Calculated properties

La4GeSb (P21/m), (100) surface plane, 12.2 Å thick film by LDA => theoretical energy band gap 0.00 eV
LiLuTe2 (P-3m1), (11-20) surface plane, 6.3 Å thick film by r²SCAN => theoretical energy band gap 1.66 eV
CoPt5 (Cmmm) by PBEsol => theoretical energy band gap 0.00 eV
ScRh4In3 (C2/m) by HSEsol => theoretical energy band gap 0.00 eV
KHgSe, (001)-oriented film, around 7 Å in thickness, indices relative to the ordered structure's axes, outermost K exchanged for Tl by HSE06@PBE => theoretical energy band gap 0.95 eV
Se2O (C2) by LDA => theoretical energy band gap 0.69 eV
Sb6S2Se2Te5 (C2/m), ultrathin sheet, 1 monolayer by r²SCAN+D3(BJ) => theoretical energy band gap 0.82 eV
YNbSi (I4/mmm), (001) surface plane, 15.5 Å thick film by r²SCAN+SOC => theoretical energy band gap 0.00 eV
Ca2RuCuZn6 (C2/m) by HSE06 => theoretical energy band gap 0.00 eV
Hg2Zn3Se5 (Imm2) by HISS => theoretical energy band gap 1.49 eV
Ba2Sr8Mg (C2/m) by GAM => theoretical energy band gap 0.00 eV
NbV2C2 (R-3m), (11-20) surface, 10.5 Å film by PBEsol => theoretical energy band gap 0.00 eV
Sc3BiSe6 (P21/m) by v2-sregTM => theoretical energy band gap 1.28 eV
Pb3CdSSe3 (Imm2) by HLE17 => theoretical energy band gap 1.49 eV
La3AuZn2, (110)-oriented film, approximately 8 Å thick, with Hg on the outermost Au sites by HSE06 => theoretical energy band gap 0.00 eV
PtV2S6 (C2/m) by r²SCAN+D3(BJ) => theoretical energy band gap 0.00 eV
CoPdNi3 (Cm), (010) surface plane, 3.8 Å thick film by HSE06 => theoretical energy band gap 0.00 eV
TaSe2 (R-3m), ultrathin sheet, 3 ML by optB88-vdW => theoretical energy band gap 0.00 eV [lab value: bulk TaSe2 (2H, P63/mmc): band gap = 0 eV (a metal, no gap)]
Ba2IrAuGe (P4/nmm), (110) surface plane, 8.7 Å thick film by HSE06 => theoretical energy band gap 0.00 eV
GaAlSe3 (R3c), (11-20) surface plane, 9.7 Å thick film by HSE06 (remark: doubtful: the cells may differ in a second way, such as a distortion that only some of them made, so their differences needn't come from the stated change) => theoretical energy band gap 2.31 eV
KAg2VO4 (I-42m), (100) surface plane, 8.7 Å thick film by HSE06 => theoretical energy band gap 2.63 eV
MgPbSnSe3 (P3m1), (11-20) surface plane, 6.2 Å thick film by GW (G0W0@r²SCAN) => theoretical energy band gap 1.50 eV
La2ZnIn (P4/mmm), (110) surface plane, 5.3 Å thick film by r²SCAN => theoretical energy band gap 0.00 eV
As2O3 (C2), ultrathin sheet, 4 ML by HSE12s => theoretical energy band gap 4.85 eV [lab value: bulk As2O3 (phase not stated): band gap = 4.0 eV]